Computed values

amorphous 2:1:1 indium-gallium-zinc oxide, O atom (neighbours Ga at 1.84 Å (which has 4 O), In at 2.11 Å (4 O), In at 2.18 Å (5 O); 3.23 Å from the defect) at an O vacancy (charge +1; the missing O was bonded to 4 In; nearest metals In at 1.9 Å, In at 2.3 Å, In at 2.5 Å, In at 2.7 Å and In at 3.6 Å) | DFT-r2SCAN (remark: a learned potential made the glass; this form is never the stable one in HSE06) | l = 0 component of the spin population in the atom's PAW augmentation sphere 0.005 electrons | l = 1 projected spin population in the atom's PAW augmentation sphere 0.046 electrons
amorphous In-Ga-Zn oxide (In:Ga:Zn = 1:4:1), In atom (neighbours O at 2.07, 2.09, 2.12, 2.19 and 2.20 Å; nearest metal Ga at 3.00 Å; 4.5 Å from the defect) at an O vacancy (charge +1; the missing O was bonded to 3 Ga; nearest metals Ga at 1.7 Å, Ga at 2.1 Å, Ga at 2.4 Å, Ga at 3.4 Å and In at 3.6 Å) | HSE06 on r2SCAN geometries (remark: a learned potential made the glass; this form is never the stable one in HSE06) | l = 0 component of the spin population in the atom's PAW augmentation sphere 0.002 electrons | l = 1 projected spin population in the atom's PAW augmentation sphere 0.001 electrons | net spin of d character in the atom's projector augmented-wave sphere 0.001 electrons
low-density non-crystalline InGaZnO4 (mass density 5.24 g/cm³), In atom (neighbours O at 2.07, 2.09, 2.20, 2.22 and 2.32 Å; nearest metal Zn at 2.82 Å; 5.71 Å from the defect) at an O vacancy holding one H (charge 0; as H on metal; the missing O was bonded to 1 In, 1 Ga and 1 Zn; nearest metals Zn at 2.1 Å, Ga at 2.2 Å, In at 2.3 Å, Zn at 2.8 Å and In at 3.0 Å) | DFT-r2SCAN (remark: a learned potential made the glass; this form is never the stable one in HSE06) | l = 0 component of the spin population in the atom's PAW augmentation sphere 0.002 electrons | l = 1 projected spin population in the atom's PAW augmentation sphere 0.000 electrons | net spin of d character in the atom's projector augmented-wave sphere 0.000 electrons
Ga-Zn-O in the amorphous phase (Ga:Zn at. ratio 1:2), O atom (neighbours Ga at 1.87 Å (which has 3 O), Zn at 1.94 Å (4 O), Zn at 1.95 Å (3 O); 2.6 Å from the defect) at an O vacancy holding one H (charge 0; as H on metal; the missing O was bonded to 2 Ga and 1 Zn; nearest metals Zn at 1.9 Å, Ga at 2.0 Å, Ga at 2.0 Å, Zn at 2.5 Å and Ga at 3.3 Å) | HSE06 on r2SCAN geometries (remark: a learned potential made the glass; it may ionize in a larger cell; this form is never the stable one in HSE06) | l = 0 component of the spin population in the atom's PAW augmentation sphere 0.005 electrons | l = 1 projected spin population in the atom's PAW augmentation sphere 0.053 electrons
amorphous In-Ga-Zn oxide (In:Ga:Zn = 1:1:4), In atom (neighbours O at 2.07, 2.13, 2.17, 2.26, 2.34 and 2.35 Å; nearest metal Ga at 2.96 Å; 4.66 Å from the defect) at an O vacancy (charge +1; the missing O was bonded to 4 Zn; nearest metals Zn at 1.8 Å, Zn at 1.9 Å, Zn at 2.0 Å, Zn at 3.0 Å and Zn at 3.3 Å) | DFT-r2SCAN (remark: a learned potential made the glass; it may ionize in a larger cell; this form is never the stable one in HSE06) | l = 0 component of the spin population in the atom's PAW augmentation sphere 0.005 electrons | l = 1 projected spin population in the atom's PAW augmentation sphere 0.001 electrons | net spin of d character in the atom's projector augmented-wave sphere 0.000 electrons
In-Zn-O in the amorphous phase (In:Zn at. ratio 1:2), Zn atom (neighbours O at 1.93, 1.96 and 2.00 Å; nearest metal Zn at 2.86 Å; 1.95 Å from the defect) at an O vacancy holding one H (charge 0; as H on metal; the missing O was bonded to 1 In and 3 Zn; nearest metals In at 1.9 Å, Zn at 1.9 Å, In at 2.4 Å, In at 2.6 Å and Zn at 3.2 Å) | DFT-r2SCAN (remark: a learned potential made the glass; it may ionize in a larger cell; this form is never the stable one in HSE06) | l = 0 component of the spin population in the atom's PAW augmentation sphere 0.047 electrons | l = 1 projected spin population in the atom's PAW augmentation sphere 0.043 electrons | net spin of d character in the atom's projector augmented-wave sphere 0.001 electrons
Ga-Zn-O in the amorphous phase (Ga:Zn at. ratio 1:1), Ga atom (neighbours O at 1.84, 1.84, 1.86 and 1.89 Å; nearest metal Ga at 3.04 Å; 4.73 Å from the defect) at an O vacancy (charge +1; the missing O was bonded to 2 Ga and 1 Zn; nearest metals Ga at 1.9 Å, Ga at 1.9 Å, Ga at 3.5 Å, Ga at 3.6 Å and Zn at 3.6 Å) | LAK on r2SCAN geometries (remark: a learned potential made the glass; the structure isn't a minimum in HSE06; this form is never the stable one in HSE06) | l = 0 component of the spin population in the atom's PAW augmentation sphere 0.003 electrons | l = 1 projected spin population in the atom's PAW augmentation sphere 0.004 electrons | net spin of d character in the atom's projector augmented-wave sphere 0.002 electrons
amorphous In-Ga-Zn oxide (In:Ga:Zn = 5:1:6), H atom (nearest O at 0.972 and 2.65 Å; its O has Zn at 2.05 Å (which has 4 O), In at 2.30 Å (5 O), In at 2.33 Å (5 O)) at an O vacancy holding two H (charge +1; as one H on metal and a hydroxyl; the missing O was bonded to 2 In and 1 Ga; nearest metals Ga at 1.9 Å, In at 2.4 Å, In at 2.5 Å, Zn at 3.2 Å and Zn at 3.7 Å) | LAK on r2SCAN geometries (remark: a learned potential made the glass; this form is never the stable one in HSE06) | l = 0 component of the spin population in the atom's PAW augmentation sphere -0.005 electrons
amorphous 1:2:1 indium-gallium-zinc oxide, Ga atom (neighbours O at 1.81, 1.85, 1.90 and 1.92 Å; nearest metal Ga at 2.73 Å; 4.51 Å from the defect) at an O vacancy (charge +1; the missing O was bonded to 1 In and 2 Ga; nearest metals In at 1.7 Å, Ga at 2.0 Å, Ga at 2.0 Å, Ga at 3.6 Å and Ga at 3.8 Å) | HSE06 on r2SCAN geometries (remark: a learned potential made the glass; this form is never the stable one in HSE06) | l = 0 component of the spin population in the atom's PAW augmentation sphere 0.002 electrons | l = 1 projected spin population in the atom's PAW augmentation sphere 0.002 electrons | net spin of d character in the atom's projector augmented-wave sphere 0.001 electrons
amorphous In-Ga-Zn oxide (In:Ga:Zn = 5:1:3), In atom (neighbours O at 2.05, 2.13, 2.20, 2.21 and 2.37 Å; H at 2.20 Å; nearest metal In at 3.09 Å; 2.2 Å from the defect) at interstitial H (charge 0; as H on metal; nearest metals Zn at 1.7 Å, In at 2.2 Å, Zn at 2.6 Å, Ga at 3.0 Å and Ga at 3.2 Å) | HSE06 on r2SCAN geometries (remark: a learned potential made the glass; the structure isn't a minimum in HSE06; this form is never the stable one in HSE06) | l = 0 component of the spin population in the atom's PAW augmentation sphere -0.005 electrons | l = 1 projected spin population in the atom's PAW augmentation sphere 0.002 electrons | net spin of d character in the atom's projector augmented-wave sphere 0.008 electrons
amorphous 3:1:2 indium-gallium-zinc oxide, In atom (neighbours O at 2.11, 2.12, 2.16, 2.19, 2.21 and 2.24 Å; nearest metal In at 3.13 Å; 4.6 Å from the defect) at an O vacancy (charge +1; the missing O was bonded to 2 In and 1 Ga; nearest metals Ga at 1.7 Å, In at 2.2 Å, In at 2.4 Å, Ga at 3.2 Å and Zn at 3.4 Å) | LAK on r2SCAN geometries (remark: a learned potential made the glass; it may ionize in a larger cell; this form is never the stable one in HSE06) | l = 0 component of the spin population in the atom's PAW augmentation sphere 0.002 electrons | l = 1 projected spin population in the atom's PAW augmentation sphere 0.003 electrons | net spin of d character in the atom's projector augmented-wave sphere 0.002 electrons
amorphous In-Ga-Zn oxide (In:Ga:Zn = 4:1:1), O atom (neighbours In at 2.12 Å (which has 5 O), In at 2.13 Å (5 O), In at 2.23 Å (6 O), In at 2.62 Å (6 O); 3.22 Å from the defect) at an O vacancy (charge +1; the missing O was bonded to 4 In; nearest metals In at 2.2 Å, In at 2.2 Å, In at 2.3 Å, In at 2.7 Å and In at 3.8 Å) | HSE06 on r2SCAN geometries (remark: a learned potential made the glass; it may ionize in a larger cell; this form is never the stable one in HSE06) | l = 0 component of the spin population in the atom's PAW augmentation sphere 0.006 electrons | l = 1 projected spin population in the atom's PAW augmentation sphere 0.033 electrons
amorphous 1:3:6 indium-gallium-zinc oxide, Ga atom (neighbours O at 1.84, 1.84, 1.85 and 1.87 Å; nearest metal Zn at 2.95 Å; 2.94 Å from the defect) at interstitial H (charge 0; as H on metal; nearest metals Zn at 1.8 Å, Zn at 1.8 Å, Ga at 2.9 Å, Ga at 2.9 Å and Zn at 3.2 Å) | DFT-r2SCAN (remark: a learned potential made the glass; the structure isn't a minimum in HSE06; this form is never the stable one in HSE06) | l = 0 component of the spin population in the atom's PAW augmentation sphere -0.002 electrons | l = 1 projected spin population in the atom's PAW augmentation sphere -0.003 electrons | net spin of d character in the atom's projector augmented-wave sphere 0.003 electrons
In-Ga-O in the amorphous phase (In:Ga at. ratio 1:2), In atom (neighbours O at 2.02, 2.08, 2.15, 2.16 and 2.24 Å; nearest metal Ga at 3.35 Å; 3.83 Å from the defect) at an O vacancy (charge +1; the missing O was bonded to 1 In and 2 Ga; nearest metals Ga at 1.5 Å, Ga at 2.1 Å, In at 2.2 Å, Ga at 3.4 Å and Ga at 3.4 Å) | DFT-r2SCAN (remark: a learned potential made the glass; this form is never the stable one in HSE06) | l = 0 component of the spin population in the atom's PAW augmentation sphere 0.000 electrons | l = 1 projected spin population in the atom's PAW augmentation sphere -0.001 electrons | net spin of d character in the atom's projector augmented-wave sphere 0.000 electrons
Ga-Zn-O in the amorphous phase (Ga:Zn at. ratio 1:5), Zn atom (neighbours O at 1.94, 1.95, 2.00 and 2.08 Å; nearest metal Ga at 2.84 Å; 4.69 Å from the defect) at an O vacancy (charge +1; the missing O was bonded to 1 Ga and 3 Zn; nearest metals Ga at 1.7 Å, Zn at 1.9 Å, Zn at 2.5 Å, Zn at 2.7 Å and Ga at 3.2 Å) | DFT-r2SCAN (remark: a learned potential made the glass; this form is never the stable one in HSE06) | l = 0 component of the spin population in the atom's PAW augmentation sphere 0.002 electrons | l = 1 projected spin population in the atom's PAW augmentation sphere 0.002 electrons | net spin of d character in the atom's projector augmented-wave sphere 0.003 electrons
In-Ga-O in the amorphous phase (In:Ga at. ratio 1:5), Ga atom (neighbours O at 1.81, 1.84 and 1.87 Å; nearest metal Ga at 2.80 Å; 1.69 Å from the defect) with the most spin in its sphere at an O vacancy (charge +1; the missing O was bonded to 3 Ga; nearest metals Ga at 1.7 Å, Ga at 1.9 Å, Ga at 2.3 Å, In at 3.5 Å and Ga at 3.7 Å) | HSE06 on r2SCAN geometries (remark: a learned potential made the glass; this form is never the stable one in HSE06) | l = 0 component of the spin population in the atom's PAW augmentation sphere 0.066 electrons | l = 1 projected spin population in the atom's PAW augmentation sphere 0.100 electrons | net spin of d character in the atom's projector augmented-wave sphere 0.017 electrons